DFT results

We ran DFT-r2SCAN on the complex formed by a S substitutional on O and a Zr substitutional on Si in quartz (SiO2) [P3_221] (total magnetic moment 1 μB for q = +3 and 0 μB for q = +2, metastable configuration at q = +3) (remark: it has rearranged away from the named sites; an unsure charge correction; one charge would lose its carrier to a band; from an extrapolated curve; such barriers missed their lab check, and real ones can be far lower) and found that its Marcus barrier for valence-band hole capture by the +2 charge state is 0.73 eV.
When Ta in an interstitial position in wurtzite GaN (total magnetic moment 1 μB for q = +2 and 0 μB for q = +1, metastable configuration at q = +1) is calculated with DD-r2SCAN (remark: the same atoms are lower as another defect; a lower electronic state was found; such barriers missed their lab check, and real ones can be far lower), the Marcus electron-capture barrier, q = +2 is 0.08 eV.
We ran HISS on a Mg substitutional on Si in 3C-SiC (spin-polarized, total moment 3 μB at charge state +1 and 2 μB at charge state 0) (remark: the carrier changes its orbital on the way; such barriers missed their lab check, and real ones can be far lower) and found that its Marcus electron-capture barrier, q = +1 is 1.54 eV, its ΔEb for hole capture, q = 0 (classical, from potential energy curves along the configuration coordinate) is 0.06 eV and its Marcus barrier for valence-band hole capture by the 0 charge state is 0.03 eV.
We ran HISS on a N substitutional on O in anatase TiO2 [I4_1/amd] (total magnetic moment 2 μB for q = +3 and 1 μB for q = +2, metastable configuration at q = +2) (remark: one charge is never the lowest (negative U); the host also self-traps holes; such barriers missed their lab check, and real ones can be far lower) and found that its Marcus barrier for valence-band hole capture by the +2 charge state is 0.18 eV.
We ran DFT-HSE06 on the complex formed by a W substitutional on Hf and a Hf vacancy in monoclinic HfO2 (spin-polarized, total moment 0 μB at charge state -2 and 1 μB at charge state -3) (remark: the host also self-traps holes; such barriers missed their lab check, and real ones can be far lower) and found that its Marcus barrier for valence-band hole capture by the -3 charge state is 2.31 eV.
When the complex formed by a substitutional Zn atom and Cr in an interstitial position in Si-I (spin-polarized, total moment 3 μB at charge state +1 and 4 μB at charge state 0) is calculated with DD-r2SCAN (remark: such barriers missed their lab check, and real ones can be far lower), the Marcus electron-capture barrier, q = +1 is 1.18 eV, the ΔEb for hole capture, q = 0 (classical, from potential energy curves along the configuration coordinate) is 0.45 eV and the Marcus barrier for valence-band hole capture by the 0 charge state is 0.31 eV.